Calculations on SSe₃Sn₂ in P-3m1 (uniaxially strained by +1% along [1-100]) with MACE-MPA-0+D3(BJ) (machine-learned potential) yield an E_strain of 0.646 meV per atom and a uniaxial normal stress (compression negative) of 0.821 GPa.
With LDA, we obtain for an ultrathin sheet of Pt₃Se₈Sn an ionization potential of 5.80 eV.